Simulation summary

We ran r²SCAN+rVV10 on cubic antiperovskite AuORb3 and found that its total magnetic moment per atom is 0.00 μB/atom.
When La3Fe2H15 (space group R3m) is calculated with r2SCAN, the total magnetic moment per atom is 0.00 μB/atom.
When orthorhombic barium lanthanum gallium oxide (BaLaGaO4) (space group P2_12_12_1, no. 19) is calculated with r2SCAN, the total magnetic moment per atom is 0.00 μB/atom.
When orthorhombic F2HK (space group Pnnm, no. 58) is calculated with r2SCAN, the total magnetic moment per atom is 0.00 μB/atom.
When tetragonal CN2Sr (space group I4/mcm, no. 140) is calculated with r2SCAN, the total magnetic moment per atom is 0.00 μB/atom.
We ran PBE on tetragonal lanthanum aluminum germanide (LaAl3Ge) (space group I4mm, no. 107) and found that its total magnetic moment per atom is 0.00 μB/atom.
When cubic Ca-Lu-Ir compound CaLuIr2 (space group Fm-3m, no. 225) is calculated with PBE, the total magnetic moment per atom is 0.00 μB/atom.
We ran LDA on Pt2PbSn2 (space group P63/mmc) and found that its total magnetic moment per atom is 0.00 μB/atom.
We ran r2SCAN on monoclinic tungsten boride (WB3) (space group C2/m, no. 12) and found that its total magnetic moment per atom is 0.00 μB/atom.
We ran r2SCAN on trigonal palladium boride (Pd9B) (space group P-31m, no. 162) (remark: the magnetic order is undecided) and found that its total magnetic moment per atom is 0.07 μB/atom.
When monoclinic Nb4STaTe3 (space group Cm, no. 8) is calculated with r²SCAN+rVV10, the total magnetic moment per atom is 0.00 μB/atom.
We ran r2SCAN on tetragonal Pt-Ga-Al compound Pt3Ga2Al4 (space group P4/mbm, no. 127) and found that its total magnetic moment per atom is 0.00 μB/atom.
When tetragonal cesium ytterbium chloride (Cs2YbCl4) (space group I4/mmm, no. 139) is calculated with r²SCAN+rVV10, the total magnetic moment per atom is 0.00 μB/atom.
When rhombohedral C2K2MgO6 (space group R-3m, no. 166) is calculated with HSE06+D3, the total magnetic moment per atom is 0.00 μB/atom.
We ran r2SCAN on orthorhombic La-Ni-In compound LaNiIn2 (space group Cmcm, no. 63) and found that its total magnetic moment per atom is 0.00 μB/atom.
When orthorhombic Ba-Ni-Ga compound BaNiGa2 (space group Cmcm, no. 63) is calculated with r2SCAN, the total magnetic moment per atom is 0.00 μB/atom.